{"formula": "Na₂Zn₂AlAs₃", "sg": "P6₃mc", "xc": "PBE", "energy of formation [eV/atom]": -0.44}
{"formula": "NaAl₅Ge", "sg": "I4/mmm", "xc": "r2SCAN+rVV10", "density [g/cm³]": 3.05, "energy above competing phases [meV/atom]": 49, "cohesive energy [eV/atom]": 3.48, "states at Fermi level [per eV per atom]": 0.33}
{"formula": "ZnSe", "sg": "P4/nmm", "xc": "HSE06+D3", "net moment [μB/atom]": 0.00}
{"formula": "Rh2SiP", "sg": "P21/m", "xc": "PBEsol", "energy of formation [eV/atom]": -0.85}
{"formula": "SbOBr", "sg": "Pbcm", "xc": "r2SCAN+rVV10", "net moment [μB/atom]": 0.00}
{"formula": "KAu₂Bi", "sg": "P4/nmm", "xc": "HSE06", "computed least direct gap [eV]": 1.19}
{"formula": "Li₂TiS₃", "sg": "C2/c", "xc": "r2SCAN+rVV10", "volume [Å³/atom]": 16.2}
{"formula": "PbBi2Te2Se2", "sg": "R-3m", "xc": "r2SCAN+rVV10", "static permittivity": 74.4}
{"formula": "KVWO6", "sg": "Cc", "xc": "PBEsol", "energy of formation [eV/atom]": -2.30}
{"formula": "Cs₂K₂CdP₂", "sg": "R3̄m", "case": "element: K", "xc": "r2SCAN+rVV10, harmonic", "root-mean-square displacement of K along one axis at 298 K by r2SCAN with dispersion forces [Å]": 0.202}
{"formula": "alpha-B₂O₃", "sg": "P3₁21", "experimental value": "B2O3 (amorphous): static permittivity 3.2 (trace sodium oxide impurity)", "xc": "r2SCAN+rVV10", "static permittivity": 5.1}
{"formula": "KGa₂AlF₆", "sg": "Fm3̄m", "xc": "r2SCAN", "volume [Å³/atom]": 15.6}
{"formula": "MgSe₂O₅", "sg": "Pbcn", "xc": "HSE06", "remark": "without LO-TO splitting", "top optical phonon [cm-1]": 939}
{"formula": "Zn₄BeO₅", "sg": "I4̄", "xc": "HSE06", "computed least direct gap [eV]": 3.20}
{"formula": "AgMgInCl₆", "sg": "P312", "xc": "r2SCAN", "mean electron mass [m_e]": 0.61}
{"formula": "Tl2Ag2ThTe4", "sg": "C2/m", "xc": "r2SCAN with spin-orbit coupling", "spin splitting at the valence edge in r2SCAN [meV]": 0.000, "Rashba coefficient of the valence edge in r2SCAN [eV Å]": 0.00, "spin splitting at the conduction edge in r2SCAN [meV]": 0.000, "Rashba coefficient of the conduction edge in r2SCAN [eV Å]": 0.00, "valley splitting of the valence edge in r2SCAN [meV]": 0.000}
{"formula": "Cs₈Au₃", "sg": "Pm3̄m", "xc": "r2SCAN", "volume [Å³/atom]": 62.2}
{"formula": "SrBi", "sg": "Pm3̄m", "xc": "LDA", "net moment [μB/atom]": 0.00}
{"formula": "MgSbS2Br", "sg": "C2/m", "xc": "r2SCAN, averaged at 300 K", "mean hole mass [mₑ]": 2.28}
{"formula": "ScSBr", "sg": "Cmcm", "xc": "r2SCAN with independent particles and HSE06's gap, at 589 nm", "birefringence at 589 nm, if that lies below the direct gap": 0.210, "refractive index at 589 nm, if that lies below the direct gap": 2.26}
{"formula": "PdPt₂In₂Sn", "sg": "Cmmm", "xc": "r2SCAN+rVV10", "net moment [μB/atom]": 0.00}
{"formula": "AcRh3Ga2", "sg": "P6/mmm", "xc": "r2SCAN+rVV10", "density [g/cm³]": 10.50, "energy above competing phases [meV/atom]": -109, "cohesive energy [eV/atom]": 5.42, "states at Fermi level [per eV per atom]": 0.52}
{"formula": "CaZrH4", "sg": "P4/mmm", "xc": "r2SCAN", "density [g/cm³]": 3.53, "cohesive energy [eV/atom]": 3.46, "states at Fermi level [per eV per atom]": 0.256}
{"formula": "Bi₂MgI₂", "sg": "R3̄m", "xc": "rev-vdW-DF2", "volume [Å³/atom]": 37.3}